Computed values

Task: estimate the r2SCAN result for Si-doped Σ9 (221)[1-10] symmetric tilt grain boundary in bcc Mo (substituting for Mo 1.8 Å from the boundary plane, one solute atom per 0.89 nm²) (remark: this method missed its lab check).
Answer: segregation energy relative to a substitutional site in bulk Mo (negative = favorable segregation) -0.61 eV

Task: estimate the scalar-relativistic Hartree-Fock result for an isolated N⁰–Al⁰ atom pair (lowest electronic state found, head-on collision, by centre-of-mass energy) (remark: not checked against measurements).
Answer: closest-approach distance at 1000 eV 0.2981 Å and closest-approach distance at 3000 eV 0.1677 Å

Q: What does ωB97M-V/SMD//B3LYP-D4 give for the wet-etch step in which HF2⁻(aq) breaks the Si-Si bond of SiH(GeH3)(SiH3)-SiH3 (cluster model of SiGe) (3 further explicit waters, etchant at 1 mol/L, associative path) (remark: this method missed its lab check)?
A: The Gibbs free energy barrier at 25 °C (largest rise from the reactants or any preceding minimum) is 121.2 kJ/mol, the per-bond log10 TST rate (rate in s⁻¹) for 1 M etchant at T = 25 °C is -8.4 and the common logarithm of the per-bond second-order rate constant k2 in L mol⁻¹ s⁻¹ (Eyring theory, 25 °C, infinite dilution) is -8.4.

Q: What does r2SCAN give for interstitial H in loosely packed, low-density amorphous InGaZnO4 (5.24 g/cm³) (charge -1, as a hydroxyl whose O is bonded to Zn at 1.98 Å, In at 2.15 Å, In at 2.31 Å, with the next O 2.37 Å from H) (remark: a learned potential made the glass; this method's wavenumbers just missed their lab check)?
A: The ω(O-H), harmonic stretch is 3726 cm^-1, the O–H bond length is 0.967 Å and the H Bader charge is 0.60 e.

Q: What does r2SCAN+rVV10//rev-vdW-DF2 give for solid Rh(C7H9O2)3 (C7H9O2 has SMILES CC(=O)C1=C([O-])CCC1) (molecular crystal, space group P21/c, 4 formula units per primitive cell, hypothetical packing copied from the Al analogue) (remark: the same calculation in rev-vdW-DF2 missed its lab check on differences between like compounds)?
A: The magnitude of the static lattice energy (vibrations neglected) is 196.0 kJ/mol and the molar enthalpy of sublimation at T = 298 K, taken as the electronic sublimation energy minus 2RT is 191.1 kJ/mol.

Q: What does B3LYP-D4/C-PCM give for the second transition state in the aqueous cleavage of the Si-Si bond of SiF2-Si on an edge of a ten-atom cage cut from silicon and capped with H, as on a (100) face (a cluster model of silicon) by HF (3 further explicit waters, etchant at 1 mol/L, associative path; at this point: Si-Si breaks and 2 H transfers)?
A: The Si–Si_LG distance (LG: leaving group) is 4.415 Å and the absolute value of the imaginary frequency is 384 cm^-1.

Task: estimate the r2SCAN result for interstitial Si in diamond cubic Si in Fd-3m (in its lowest form at each charge).
Answer: acceptor level (0/−) above Ev 0.75 eV, pressure coefficient of the energy separation from the VBM up to the (0/-1) level -10 meV/GPa and ∂(E_CBM − ε(0/-1))/∂P -8 meV/GPa

Q: What does HSE06-D3(BJ) on r2SCAN+rVV10 geometries give for a MoS2/WS2/MoS2 trilayer with AbA BcB CbC stacking (bottom to top) (sites lettered from the bottom, anions in capitals, strained to a common lattice) (remark: not checked against measurements)?
A: The out-of-plane potential difference (top minus bottom, in vacuum) is -49.3 mV and the out-of-plane 2D polarisation (positive upwards) is -0.437 pC/m.

Task: estimate the HSE06 (partly with r2SCAN force constants) + T-matrix and Boltzmann transport result for P on B's site in cubic BAs in F-43m (charge +1, 1 unpaired electron, no free-carrier scattering) (remark: the same calculation in r2SCAN missed its lab check on dopants that give free carriers; leaves out scattering by the defect's spin or reorientation; rough, as its electronic state depends on the k-points).
Answer: 300 K lattice thermal conductivity at a defect density of 1E17 cm-3 1590 W m-1 K-1, κL at 300 K with 1 × 10¹⁸ defects/cm³ 1310 W m-1 K-1, κL at 300 K with 1 × 10¹⁹ defects/cm³ 543 W m-1 K-1 and κL at 300 K with 1 × 10²⁰ defects/cm³ 121 W m-1 K-1

Task: estimate the PBE0-D3(BJ)//ωB97X-D3(BJ) result for the vapor-phase elimination of atomic O from SiOBr2 to give SiBr2 (remark: not checked against measurements).
Answer: D_0 5.31 eV

Q: What does ωB97M-V//ωB97X-D3(BJ) give for the gas-phase dissociation BBr3(py)⁺ → BBr2(py)⁺ + Br (py: pyridine) (remark: not checked against measurements)?
A: The ΔE_diss(0 K) is 0.29 eV.

Task: estimate the transition-state theory on optB88-vdW//r2SCAN+rVV10 result for the reaction Ru(tmm)(CO)3 → Ru(tmm)(CO)2* + CO* (Ru(tmm)(CO)3 = tricarbonyl(trimethylenemethane)ruthenium) at a full inhibitor layer of aniline (bound by aniline → C6H6N* + H*; 2.7 per nm²) on clean (010) surface of orthorhombic NiSi (Pnma, b < a and b < c) (1.13 nm² cell, gas at 10 Pa) (remark: not checked against measurements; from a constrained structure, not a true saddle; the slab has a lower form; with estimated vibrations).
Answer: Arrhenius activation energy referenced to the adsorbed state at 250 °C 1.41 eV, log10(k/s⁻¹) from the adsorbed state at 250 °C -2.6, log10 of the backward rate constant (s⁻¹) at 250 °C 11.1 and log₁₀ of the forward reaction rate per surface site (s⁻¹) at 250 °C, back reaction ignored -7.7

Q: What does LAK give for PdBe5 in F-43m (r2SCAN structure)?
A: The ballistic-limit conductance per cross-sectional area, current crossing the (001) plane is 0.336 ×10¹⁵ S/m², the ballistic-limit conductance per cross-sectional area, current crossing the (110) plane is 0.325 ×10¹⁵ S/m² and the ballistic-limit conductance per cross-sectional area, current crossing the (111) plane is 0.324 ×10¹⁵ S/m².

Q: What does PBEsol at r2SCAN's lattice give for the silicon-fluorine pair (Si_C–F_i) in 4H-silicon carbide (4H polytype, charge +1, Cs symmetry)?
A: The average F–Si bond length over 2 bonds to the defect F is 1.679 Å and the minimum Si-F bond distance at the defect site is 1.666 Å.

Q: What does r2SCAN+SOC + Boltzmann transport give for SrAg2Si2 in I4/mmm (remark: the same calculation in r2SCAN missed its lab check)?
A: The ρa(295 K), phonon-limited is 12.0 uOhm cm, the electrical resistivity due to phonon scattering at 295 K, current along c is 7.61 uOhm cm and the direction-averaged phonon-limited resistivity at 295 K is 10.1 uOhm cm.

Task: estimate the HSE06 ΔSCF on r2SCAN+rVV10 geometries result for a Cl atom (bonded to Hf; accepting an H bond from O; one of 4 alike) of intact adsorbed HfCl4 on a-SiO2 functionalized with OH at 4.1 groups/nm² (coverage 0.69 per nm²) (remark: its lab check passed, but had no case like this; one small patch, and a learned potential made the glass; the surface is metastable, as it has a lower form).
Answer: Cl 2p3/2 XPS peak position on a binding-energy scale zeroed at the adsorbate-free surface's vacuum level and calibrated with one measured line 204.17 eV